Simulation summary

Q: What does HSE06 ΔSCF give for a Si atom (bonded to 3 O at 1.61 to 1.67 Å and 1 Si at 2.47 Å; 1.3 Å from the defect's centre; 5.0 Å into the amorphous SiO2 from the interface) at an O vacancy (charge 0; 4.9 Å into the amorphous SiO2 from the interface) in a stack of monoclinic HfO2(001)/amorphous SiO2 stack (remark: atoms' shifts narrowly missed their lab check; one small model of the interface; the frozen core made Si's shifts 12% too large in test molecules)?
A: The Si 2p core-level shift relative to the same atom in the defect-free structure is -0.52 eV.

Task: estimate the r2SCAN ΔSCF on HSE06 geometries result for a Si atom (bonded to 3 C at 1.87 to 1.88 Å and 1 Si at 2.17 Å; bonded to the added Si; 1.9 Å into the 4H-SiC from the interface) at Si on C's site (charge 0; 3.7 Å into the 4H-SiC from the interface) in a stack of SiO2/4H-SiC(11-20) stack (remark: atoms' shifts narrowly missed their lab check; one small model of the interface; the frozen core made Si's shifts 12% too large in test molecules).
Answer: Si 2p core-level shift relative to the same atom in the defect-free structure -0.71 eV

Task: estimate the HSE06 ΔSCF result for a Si atom (bonded to 1 H at 1.49 Å and 3 Si at 2.31 to 2.33 Å; bonded to the added H; 2.1 Å into the Si from the interface) at a Si vacancy with added H (charge 0; spin moment 1 μB; 3.0 Å into the Si from the interface) in a stack of SiO2 film on the Si(001) substrate in model 3 (remark: atoms' shifts narrowly missed their lab check; one small model of the interface; the mean of any spin-split line; atoms move off their sites; the frozen core made Si's shifts 12% too large in test molecules).
Answer: ΔBE(Si 2p) vs. the interior mean of defect-free Si -0.16 eV

Task: estimate the r2SCAN ΔSCF on HSE06 geometries result for a Si atom (bonded to 3 O at 1.56 to 1.66 Å and 1 F at 1.66 Å; bonded to the added F; 0.6 Å into the amorphous HfO2 from the SiO2/HfO2 interface nearest the channel's upper face) at an O vacancy with added F (charge +1; at the SiO2/HfO2 interface nearest the channel's upper face) in a stack of La-doped HfO2/SiO2/Si(001) (remark: atoms' shifts narrowly missed their lab check; one small model of the interface; a final state kept from drawing electrons into an empty level; the frozen core made Si's shifts 12% too large in test molecules; includes this model's interface dipole).
Answer: ΔBE(Si 2p) vs. the interior mean of defect-free Si 4.38 eV